[DFT-PBE] CdInAlO4 (R3m, no. 160), (11-20)-oriented surface, slab thickness = 5.0 Å: mean distance to the nearest neighbour = 1.958 Å, distance between the film's outermost nuclei = 3.933 Å, shortest distance between two atoms = 1.776 Å
[DFT-PBE] FeCoNi (P3m1, no. 156), (11-20)-oriented surface, slab thickness = 10.0 Å: mean distance to the nearest neighbour = 2.386 Å, distance between the film's outermost nuclei = 8.065 Å, shortest distance between two atoms = 2.339 Å
[DFT-PBE] HfZr2Ti2N5 (I4/mmm), (110) surface, 6.7 Å film: mean distance to the nearest neighbour = 2.149 Å, distance between the film's outermost nuclei = 4.711 Å, shortest distance between two atoms = 2.004 Å
[DFT-PBEsol] ordered Sc0.5In0.5N (R-3m, no. 166), (10-10)-oriented surface, slab thickness = 4.7 Å: mean distance to the nearest neighbour = 2.093 Å, distance between the film's outermost nuclei = 4.873 Å, shortest distance between two atoms = 1.980 Å